DFT results

When VNbTi2O8 (C222, No. 21) is calculated with PBEsol (remark: doubtful: it includes the strain energy of another functional's geometry), the formation energy referenced to the I-4m2 phases of TiVO4 and TiNbO4 is -34.92 meV/atom.